First-principles data

According to r2SCAN meta-GGA, the (2 1 1) surface plane of Hf2ReRh (Fm-3m, #225) has a work function of 3.69 eV.

At the r2SCAN meta-GGA level, the (1 0 3) surface plane of GeLa3Se2 (Immm, #71) shows a surface energy of 0.62 J/m2.

At the r2SCAN meta-GGA level, Nb3Ta2Te4 (C2/m, #12) shows a volume of 23.9 Å³/atom.

At the r2SCAN meta-GGA level, a neutral vacancy on the Co sublattice in Co2Nb10Pt3 (Pnnm, #58) shows a change of the net moment by a vacancy of 1.05 μB.

At the HSE06 hybrid DFT level, F7GaPb (P3121, #152) shows a calculated least direct gap of 4.89 eV.

At the r2SCAN with spin-orbit coupling level, Al2CdSb4Si (I-42m, #121) shows a valley splitting of the valence edge in r2SCAN of 0.000 meV.

According to r2SCAN meta-GGA, OScTi (P4/nmm, #129) has a formation energy of -2.11 eV/atom.

At the r2SCAN meta-GGA level, La9Ni38 (R-3m, #166) shows a density of 8.46 g/cm³, an energy above competing phases of 19 meV/atom, a cohesive energy of 4.74 eV/atom and a states at Fermi level of 0.70 per eV per atom.